Compound & Case & Functional & Remark & Result \\
\hline
low-density non-crystalline InGaZnO₄ (mass density 5.53 g/cm³) & 13 O atoms (those within 4 Å of the defect) at an O vacancy holding one H (charge -1; as H on metal; the missing O was bonded to 1 Ga and 2 Zn; nearest metals Zn at 1.2 Å, Zn at 1.8 Å, Ga at 1.9 Å, Zn at 3.3 Å and Ga at 3.8 Å) & DFT (r2SCAN) & not checked against measurements; a learned potential made the glass; it may ionize in a larger cell; metals trap two of the electrons, and in HSE06 such forms are almost never as stable as charge +1; without the cell's charged background, about 0.2 eV higher per unit of positive charge & mean initial-state ΔE_B(O 1s) relative to the same atoms with no defect -0.11 eV \\
In-Ga-Zn oxide (amorphous, 2:3:1 metal atomic ratio) & 102 O atoms, defect-free, quenched sample 3 & DFT (r2SCAN) & not checked against measurements; a learned potential made the glass & average initial-state chemical shift in O 1s binding energy for the 9 atoms coordinated to 2 Ga and 1 Zn, with respect to the mean over all oxygen atoms -0.03 eV; initial-state ΔBE(O 1s), avg. of the 5 atoms bonded to 3 Ga vs. avg. of all O 0.43 eV; average initial-state chemical shift in O 1s binding energy for the 12 atoms coordinated to 2 In and 1 Ga, with respect to the mean over all oxygen atoms -0.39 eV; average initial-state chemical shift in O 1s binding energy for the 7 atoms coordinated to 2 In and 2 Ga, with respect to the mean over all oxygen atoms 0.44 eV; initial-state O 1s core-level shift (CLS) averaged over the 8 sites bonded to 2 In, 1 Ga and 1 Zn and referenced to the mean binding energy of all O sites 0.00 eV; average initial-state chemical shift in O 1s binding energy for the 5 atoms coordinated to 3 In and 1 Ga, with respect to the mean over all oxygen atoms 0.18 eV \\
amorphous InZnO_x (In/Zn = 1/1) & 13 O atoms (those within 4 Å of the defect) at an O vacancy (charge 0; the missing O was bonded to 1 In and 3 Zn; nearest metals In at 1.5 Å, Zn at 1.9 Å, Zn at 2.2 Å, Zn at 2.9 Å and Zn at 3.3 Å) & DFT (r2SCAN) & not checked against measurements; a learned potential made the glass & mean initial-state ΔE_B(O 1s) relative to the same atoms with no defect -0.05 eV \\
In-Ga-Zn oxide (amorphous, 1:3:2 metal atomic ratio) & 13 O atoms (those within 4 Å of the defect) at an O vacancy (charge +2; the missing O was bonded to 3 Ga; nearest metals Ga at 1.9 Å, Ga at 2.1 Å, Ga at 2.4 Å, Ga at 3.3 Å and Ga at 3.3 Å) & DFT (r2SCAN) & not checked against measurements; a learned potential made the glass; includes a lasting rearrangement of the glass; without the cell's charged background, about 0.2 eV higher per unit of positive charge & mean initial-state ΔE_B(O 1s) relative to the same atoms with no defect 0.02 eV \\